First-principles data

1. Rh2O3(II)-type In2O3: DFT-r2SCAN u_rms(In) along a at 298 K 0.066 angstrom, RMS atomic displacement (In, b axis, 298 K) 0.063 angstrom, 298 K rms displacement ⟨u_c²⟩^(1/2) of indium atoms 0.064 angstrom, u_rms(O) along a at 298 K 0.075 angstrom, RMS atomic displacement (O, b axis, 298 K) 0.072 angstrom, 298 K rms displacement ⟨u_c²⟩^(1/2) of oxygen atoms 0.074 angstrom
2. Ca3SnTe4 in P4/mmm, at 300 kelvin: r2SCAN+rVV10 intragrain lattice thermal conductivity along a for a grain size of 100 nm 3.4 W m-1 K-1, κL ∥ b (within one 100 nm grain) 3.4 W m-1 K-1, phonon thermal conductivity in the c direction inside one 100 nm grain 1.9 W m-1 K-1
3. Zn3BeS4 in R3m: DFT-r2SCAN zinc phonon band centre 157 cm⁻¹, beryllium phonon band centre 416 cm⁻¹, sulfur phonon band centre 282 cm⁻¹
4. CrMoS4 in P-6m2: r2SCAN+rVV10 square root of the per-axis mean-square displacement (MSD) of Cr at 298 K 0.080 angstrom, square root of the per-axis mean-square displacement (MSD) of Mo at 298 K 0.068 angstrom, square root of the per-axis mean-square displacement (MSD) of S at 298 K 0.083 angstrom
5. Th2B2C3 in Pnnm: r2SCAN with spin–orbit coupling (remark: The undoped crystal's own electrons and holes change the coefficient by 10 μV/K or more up to 10²¹ per cm³ at 300 K, up to 10²¹ at 600 K and up to 10²¹ at 900 K, and the second set's often at heavier doping and lower temperature too. Those values, of which some even have their sign reversed, hang on the overlap, and on giving electrons and holes the same relaxation time. r2SCAN can close a real gap. HSE06 gives these bands no gap) undoped conductivity σ divided by scattering time τ at room temperature 170 ×10¹⁸ per Ω m s, undoped conductivity σ divided by scattering time τ at 600 K 170 ×10¹⁸ per Ω m s, undoped conductivity σ divided by scattering time τ at 900 K 180 ×10¹⁸ per Ω m s
6. PdF5 in C2/c: r2SCAN+rVV10 mean on-site force constant Φii of Pd 782 N/m, mean on-site force constant Φii of F 162 N/m
7. ZnMnSi2O6 in C2/c, at 600 K: r2SCAN+U median group velocity of heat-carrying phonons along the direction of highest thermal conductivity 2.7 km s⁻¹, median lifetime of the phonons responsible for heat conduction along the easiest heat-flow direction 1.4 ps
8. TbBi2O4I in P4/mmm: DFT-r2SCAN 298 K rms displacement ⟨u_c²⟩^(1/2) of terbium atoms 0.089 angstrom, rms thermal displacement of Tb atoms normal to the c axis at 298 K 0.070 angstrom, 298 K rms displacement ⟨u_c²⟩^(1/2) of bismuth atoms 0.078 angstrom, rms thermal displacement of Bi atoms normal to the c axis at 298 K 0.075 angstrom, 298 K rms displacement ⟨u_c²⟩^(1/2) of oxygen atoms 0.095 angstrom, rms thermal displacement of O atoms normal to the c axis at 298 K 0.080 angstrom
9. BaAsS3 in P21/c, CB electrons: HSE06 with spin–orbit coupling maximum power factor divided by relaxation time at room temperature 13 ×10¹⁰ W/(m K² s), maximum power factor divided by relaxation time at 600 K 18 ×10¹⁰ W/(m K² s), maximum power factor divided by relaxation time at 900 K 18 ×10¹⁰ W/(m K² s)
10. cristobalite-type GeO2 in P41212: DFT-r2SCAN electron Fröhlich coupling constant 1.68, polaron binding energy for electrons 119 meV, polaron-renormalized electron effective mass 0.62 mₑ, Frohlich coupling strength for holes 4.40, hole polaron binding energy 325 meV, polaron mass for holes 9.1 mₑ
11. RbPO3 in P21/c, p-type transport: r2SCAN with spin–orbit coupling (remark: The holes are so heavy that they may hop rather than move in bands, which the calculation assumes) S (900 K, doping 1e+18 cm⁻³) 846 μV K⁻¹, S (900 K, doping 1e+19 cm⁻³) 648 μV K⁻¹, S (900 K, doping 1e+20 cm⁻³) 449 μV K⁻¹, S (900 K, doping 1e+21 cm⁻³) 250 μV K⁻¹
12. Ge2As2Se5 in P-3m1: r2SCAN with spin–orbit coupling (remark: The undoped crystal's own electrons and holes change the coefficient by 10 μV/K or more up to 10¹⁹ per cm³ at 600 K and up to 10¹⁹ at 900 K, and the second set's often at heavier doping and lower temperature too. Those values hang on the gap, and on giving electrons and holes the same relaxation time. r2SCAN usually makes a gap too narrow. HSE06 gives these bands a gap of 0.70 eV) intrinsic carrier density at room temperature 1.4e+15 cm⁻³, intrinsic carrier density at 600 K 8.4e+17 cm⁻³, intrinsic carrier density at 900 K 9.2e+18 cm⁻³
13. γ-Sr2GeSe4, p-type transport: HSE06 with spin–orbit coupling S (900 K, doping 1e+18 cm⁻³) 735 μV K⁻¹, S (900 K, doping 1e+19 cm⁻³) 537 μV K⁻¹, S (900 K, doping 1e+20 cm⁻³) 340 μV K⁻¹, S (900 K, doping 1e+21 cm⁻³) 152 μV K⁻¹
14. Cu4Al in P213: DFT-r2SCAN plasma frequency 3.9 eV, Fermi-surface rms of the electron group velocity 0.54 ×10⁶ m/s, logarithmic average phonon frequency ω_log 16 meV, Allen–Dynes root-mean-square phonon frequency ω2 21 meV, λ⟨(ħω)²⟩ 93 meV², phonon energy ħω where cumulative λ(ω) reaches λ/2 16 meV
15. Sr2InGaS5 in Cmc21, holes: r2SCAN with spin–orbit coupling S (900 K, doping 1e+18 cm⁻³) 789 μV K⁻¹, S (900 K, doping 1e+19 cm⁻³) 591 μV K⁻¹, S (900 K, doping 1e+20 cm⁻³) 394 μV K⁻¹, S (900 K, doping 1e+21 cm⁻³) 207 μV K⁻¹
16. SmMoO4Cl in C2/m: DFT-r2SCAN samarium phonon band centre 130 cm⁻¹, molybdenum phonon band centre 304 cm⁻¹, oxygen phonon band centre 427 cm⁻¹, chlorine phonon band centre 159 cm⁻¹